PBEsol ΔSCF on r2SCAN+rVV10 geometries gives a C atom (bonded to 4 C; C-C 1.52 to 1.54 Å) of intact adsorbed 2,2,6,6-tetramethyl-3,5-heptanedione (enol) on clean Ru(0001) surface (areal coverage of 0.63 per square nanometer) (remark: not checked against measurements) a core-level C 1s binding-energy shift (relative to C bonded to 4 C in gaseous Hthd, 1.51, 1.53, 1.54 and 1.54 Å from its heavy neighbours, after adding the adsorbate-free surface's work function) of -0.63 eV. PBEsol ΔSCF on r2SCAN+rVV10 geometries gives a C atom (in C7H12NOZr; bonded to H, 2 C and Zr; one of 5 alike) of the adsorbed product of the step O-Zr(C5H5)(NMe2)2* + H2O → O-Zr(C5H5)(NMe2)(OH)* + HNMe2 (earlier: ZrCp(NMe2)3 binds at O-H and loses NMe2 as HNMe2) on InGaZnO4 (amorphous, 6.9 surface OH per nm²) (areal coverage of 0.86 per square nanometer) (remark: not checked against measurements; one small patch, and a learned potential made the glass; the surface is metastable, as it has a lower form; the product may have lower forms) a core-level C 1s binding-energy shift (relative to C bonded to H, 2 C and Zr in gaseous ZrCp(NMe2)3) of -0.70 eV. r2SCAN ΔSCF on HSE06 geometries predicts that a C atom (bonded to 1 C at 1.65 Å and 3 Si at 1.92 to 1.94 Å; bonded to the added C; 7.0 Å into the 4H-SiC from the other interface) at C on Si's site (charge 0; 6.8 Å into the 4H-SiC from the interface) in a stack of nitrided 4H-SiC(11-20)/SiO2 stack (remark: atoms' shifts narrowly missed their lab check; one small model of the interface) has a core-level C 1s binding-energy shift (relative to the same atom without the defect) of 0.66 eV. HSE06 ΔSCF on r2SCAN+rVV10 geometries gives a C atom (in C5H5N; bonded to H and 2 C; one of 3 alike) of reacted pyridine (inserted into a surface Si-Si bond) on Si(100)-(2×1), with one F on each dimer atom (coverage 0.85 per nm²) (remark: not checked against measurements; other products may be lower) a core-level C 1s binding-energy shift (relative to C bonded to H and 2 C in gaseous pyridine, a mean over 3 such atoms) of -0.64 eV. RPBE ΔSCF on r2SCAN+rVV10 geometries gives a C atom (bonded to H, 2 C and Ru; C-C 1.44 to 1.51 Å, C-Ru 2.15 Å; one of 2 alike) of intact adsorbed (benzene)(1,3-cyclohexadiene)ruthenium on bare W(110) (coverage 0.88 per nm²) (remark: not checked against measurements; partly dissociated, with a bond stretched by over 18%) a core-level C 1s binding-energy shift (relative to C bonded to H, 2 C and Ru in gaseous Ru(C6H6)(chd), a weighted mean over 7 such atoms, after adding the adsorbate-free surface's work function) of -1.12 eV. HSE06 ΔSCF on r2SCAN+rVV10 geometries predicts that a C atom (bonded to O and Mo; C-O 1.14 Å, C-Mo 2.06 Å; one of 2 alike) of intact adsorbed Mo(CO)6 on pristine AlN(10-10) (areal coverage of 1.08 per square nanometer) (remark: not checked against measurements; a bond of the surface opens) has a core-level C 1s binding-energy shift (relative to C bonded to O and Mo in gaseous hexacarbonylmolybdenum) of -2.73 eV. PBEsol ΔSCF on r2SCAN+rVV10 geometries gives a C atom (in C6H15NSi; bonded to 3 H and C; one of 4 alike) of reacted SiH3(NiPr2) (split into C6H15NSi (on Co) and 2 × H (on Co)) on clean Co(0001) surface (areal coverage of 1.19 per square nanometer) (remark: not checked against measurements; other products may be lower; the hole is probably overscreened in this small cell; a charge-transfer final state, so the main line may lie higher) a core-level C 1s binding-energy shift (relative to C bonded to 3 H and C in gaseous SiH3(NiPr2), after adding the adsorbate-free surface's work function) of -0.01 eV. HSE06 ΔSCF on r2SCAN+rVV10 geometries predicts that a C atom (bonded to 2 O, and to O and Zr of the surface) of intact adsorbed CO2 on surface-hydroxylated m-ZrO2(-111) (4.5 OH_br/nm²) (areal coverage of 0.75 per square nanometer) (remark: not checked against measurements; a bond of the surface opens; less sure, as electrons probably drifted into a level that the hole pulls down) has a core-level C 1s binding-energy shift (relative to C bonded to 2 O in gaseous CO2) of -3.20 eV. PBEsol ΔSCF on r2SCAN+rVV10 geometries predicts that a C atom (in a molecule with no bond to the surface; bonded to 3 H and C; one of 2 alike) of intact adsorbed iPrOH on a-Si3N4 with 4.3 NH2/nm² and 4.3 NH/nm² (areal coverage of 0.86 per square nanometer) (remark: not checked against measurements; one small patch, and a learned potential made the glass; the surface is metastable, as it has a lower form) has a core-level C 1s binding-energy shift (relative to C bonded to 3 H and C in gaseous iPrOH, a mean over 2 such atoms) of -1.54 eV. r2SCAN ΔSCF on r2SCAN+rVV10 geometries predicts that a C atom (in C5CrO5; bonded to O and Cr; C-O 1.14 Å, C-Cr 1.93 Å; one of 4 alike) of the adsorbed product of the step Cr(CO)6 → Cr(CO)5* + CO on hydroxyl-covered monoclinic HfO2(-111) with OH densities of 2.3 nm⁻² (terminal) and 2.3 nm⁻² (bridging) (areal coverage of 0.76 per square nanometer) (remark: not checked against measurements; the product may have lower forms; less sure, as electrons probably drifted into a level that the hole pulls down) has a core-level C 1s binding-energy shift (relative to C bonded to O and Cr in gaseous Cr(CO)6) of -1.19 eV and a final-state (screening) part of the C 1s shift (relative to C bonded to O and Cr in gaseous Cr(CO)6) of -0.98 eV. RPBE ΔSCF on r2SCAN+rVV10 geometries gives a C atom (in C4H13N2Si; bonded to 3 H and N; one of 4 alike) of the adsorbed product of the step SiH(NMe2)3 → SiH(NMe2)2* + NMe2* on bare TiN(100) (coverage 0.86 per nm²) (remark: not checked against measurements; the program warned about the relaxation's electronic state; the product may have lower forms; the hole is probably overscreened in this small cell; a charge-transfer final state, so the main line may lie higher) a core-level C 1s binding-energy shift (relative to C bonded to 3 H and N in gaseous SiH(NMe2)3, after adding the adsorbate-free surface's work function) of -1.77 eV. r2SCAN ΔSCF on r2SCAN+rVV10 geometries predicts that a C atom (in a molecule with no bond to the surface; bonded to 3 H and C; one of 3 alike) of intact adsorbed tBuCOOH on (101)-oriented α-cristobalite SiO2 with a single-silanol surface concentration of 4.9 × 10¹⁴ cm⁻² (areal coverage of 0.61 per square nanometer) (remark: not checked against measurements) has a core-level C 1s binding-energy shift (relative to C bonded to 3 H and C in gaseous tBuCOOH, a mean over 3 such atoms) of -0.03 eV, an initial-state part of the C 1s shift (relative to C bonded to 3 H and C in gaseous tBuCOOH, a mean over 3 such atoms) of 0.46 eV and a final-state (screening) part of the C 1s shift (relative to C bonded to 3 H and C in gaseous tBuCOOH, a mean over 3 such atoms) of -0.49 eV. r2SCAN ΔSCF on r2SCAN+rVV10 geometries predicts that a C atom (bonded to F and 2 C, and to Ta of the surface) of intact adsorbed hexafluorobutadiene on clean cubic TaN(100) in a distorted geometry (areal coverage of 0.65 per square nanometer) (remark: not checked against measurements; the thin slab distorts; the surface is metastable, as it has a lower form; the slab is probably too thin, so it may be 0.4 eV off; at best metastable, as a reacted form is lower) has a core-level C 1s binding-energy shift (relative to C bonded to 2 C and F in gaseous C4F6, after adding the adsorbate-free surface's work function) of -3.99 eV, an initial-state part of the C 1s shift (relative to C bonded to 2 C and F in gaseous C4F6, after adding the adsorbate-free surface's work function) of -0.57 eV and a final-state (screening) part of the C 1s shift (relative to C bonded to 2 C and F in gaseous C4F6, after adding the adsorbate-free surface's work function) of -3.42 eV. PBEsol ΔSCF on r2SCAN+rVV10 geometries gives a C atom (bonded to O and 2 C) of intact adsorbed acetylacetone (enol) on bare a-Al2O3 surface (areal coverage of 0.90 per square nanometer) (remark: not checked against measurements; one small patch, and a learned potential made the glass; at best metastable, as a reacted form is lower) a core-level C 1s binding-energy shift (relative to C bonded to O and 2 C in gaseous Hacac, 1.31, 1.38 and 1.49 Å from its heavy neighbours) of -0.66 eV. r2SCAN ΔSCF on r2SCAN+rVV10 geometries predicts that a C atom (in C4H9O; bonded to 3 H and C; one of 3 alike) of reacted tBuOH (split into C4H9O (on Si) and H (on Ge)) on Si0.5Ge0.5(100)-(2×1), with one H on each dimer atom (coverage 0.82 per nm²) (remark: not checked against measurements; one random arrangement of the alloy; other products may be lower) has a core-level C 1s binding-energy shift (relative to C bonded to 3 H and C in gaseous tBuOH) of -0.99 eV, an initial-state part of the C 1s shift (relative to C bonded to 3 H and C in gaseous tBuOH) of 0.43 eV and a final-state (screening) part of the C 1s shift (relative to C bonded to 3 H and C in gaseous tBuOH) of -1.42 eV. RPBE ΔSCF on r2SCAN+rVV10 geometries predicts that a C atom (bonded to 3 H and C; one of 2 alike) of intact adsorbed Ru(EtCp)2 on clean Cu(100) surface (areal coverage of 0.99 per square nanometer) (remark: not checked against measurements; partly dissociated, with a bond stretched by over 18%) has a core-level C 1s binding-energy shift (relative to C bonded to 3 H and C in gaseous Ru(EtCp)2, after adding the adsorbate-free surface's work function) of -0.65 eV. r2SCAN ΔSCF on r2SCAN+rVV10 geometries predicts that a C atom (bonded to 3 H and C; one of 2 alike) of intact adsorbed AlMe2(OiPr) on 4H-SiC(0001):OH (all top Si atoms singly terminated) (areal coverage of 1.02 per square nanometer) (remark: not checked against measurements; an idealized termination) has a core-level C 1s binding-energy shift (relative to C bonded to 3 H and C in gaseous AlMe2(OiPr)) of -0.84 eV, an initial-state part of the C 1s shift (relative to C bonded to 3 H and C in gaseous AlMe2(OiPr)) of 0.20 eV and a final-state (screening) part of the C 1s shift (relative to C bonded to 3 H and C in gaseous AlMe2(OiPr)) of -1.04 eV. RPBE ΔSCF on r2SCAN+rVV10 geometries gives a C atom (in C4CrO4; bonded to O and Cr, and to Rh of the surface; C-O 1.21 Å, C-Cr 1.90 Å, C-surface Rh 2.10 Å) of reacted Cr(CO)6 (split into C4CrO4 (on Rh) and 2 × CO (on Rh)) on clean Rh(111) surface (areal coverage of 1.01 per square nanometer) (remark: not checked against measurements; other products may be lower) a core-level C 1s binding-energy shift (relative to C bonded to O and Cr in gaseous Cr(CO)6, after adding the adsorbate-free surface's work function) of -3.11 eV. HSE06 ΔSCF on r2SCAN+rVV10 geometries predicts that a C atom (in C2H6AlO; bonded to 3 H and C) of the adsorbed product of the step O-AlEt2* + H2O → O-AlEt(OH)* + C2H6 (earlier: AlEt3 monomer binds at O-H and loses Et as C2H6) on hydroxyl-covered hexagonal La2O3(0001) bearing 10.0 OH groups per square nanometer (areal coverage of 0.83 per square nanometer) (remark: not checked against measurements; one of several forms of this termination; the surface is metastable, as it has a lower form; the product may have lower forms; a little less sure, as it converged slowly) has a core-level C 1s binding-energy shift (relative to C bonded to 3 H and C in gaseous AlEt3) of -1.26 eV.